Computed values

compound  symmetry  system  theory  remark  result
gas-phase dissociation HiPr-fmd → (CH3)2CHNHCHNC(CH3)2 + H  -  parent molecule: N,N'-diisopropylformamidine  PBE0-D3(BJ)//ωB97X-D3(BJ)  not checked against measurements  BDE(0 K) 3.37 eV
wurtzite GaN  P63mc  interstitial N, net spin 1 μB at charge +2 and 2 μB at charge +1  HISS  such values missed their lab check  E<sub>em</sub> for electron capture at q = +2 (vertical, if radiative) 2.22 eV; vertical photoionisation energy for hole release from charge state +2 1.84 eV